At the DFT-PBEsol level, a neutral P vacancy (3-fold site) in Sc2Ni12P7 in P-6 (42-atom cell, from the pure elements) shows an energy of formation of 1.89 eV.
According to r2SCAN+rVV10, SnGeSe3 in P21/c has a calculated min. direct gap of 1.303 eV.